* Al2 Au1 Cu9 (P-3m1, no. 164): WC electronic DOS in a window of about ±0.4 eV centered on the Fermi energy 0.297 states/eV per atom
* Be2 F5 Rb1 (C2, no. 5): PBEsol0 calculated minimum direct energy gap 10.30 eV
* Al2 In1 La1 N4 (I-4, no. 82): GGA-PBEsol formation energy -0.98 eV per atom
* Ba3 O5 Si1 (I4/mcm, no. 140): HSE06+BSE electron–hole binding energy of the lowest direct excitonic state 0.593 eV, refractive index at 589 nm including excitonic effects 1.980
* Ag2 S1 Se2 Te1 Y2 (Cm, no. 8): r²SCAN mean nearest-neighbour (NN) distance of sulfur for a coordination number of 5 2.726 angstrom, mean nearest-neighbour (NN) distance of tellurium for a coordination number of 5 2.961 angstrom
* As1 Ga1, applied [001]–[110] shear of +2.25%: HSE calculated band-gap energy 1.18 eV [observed: unstrained As1 Ga1 (sphalerite, F-43m): band gap = 1.43 eV (at Γ)]
* Cu1 Ir3 (Cmmm, no. 65): GGA-PBEsol electronic DOS in a window of about ±0.2 eV centered on the Fermi energy 1.568 states/eV per atom, mean Fermi speed 3.086 10⁵ m/s, shear modulus (VRH average) 144.5 GPa, Young's modulus (Voigt–Reuss–Hill average) 377.4 GPa, polarization-averaged intraband plasma energy 6.999 eV, bulk resistivity × MFP, directional mean 4.919 10⁻¹⁶ Ω m²
* Mo1 Rh3 Zn2 (P4/mmm, no. 123): OFR2 electronic DOS in a window of about ±0.2 eV centered on the Fermi energy 0.619 states/eV per atom
* C3 Si2 Ta1 (P63mc, no. 186): r²SCAN bulk resistivity at room temperature 126.2 micro-ohm cm
* Al1 Ca1 Ga1 S2 Se2 (P21, no. 4): r²SCAN+rVV10 average electron effective mass 0.48 m_0
* Hg1 Mn1 Se2 (R-3m, no. 166): HSE formation energy -0.39 eV per atom
* Al3 Ni2 (Immm, no. 71), (100) plane strained biaxially by -1%: GGA-PBEsol atomic volume 12.9 Å³/atom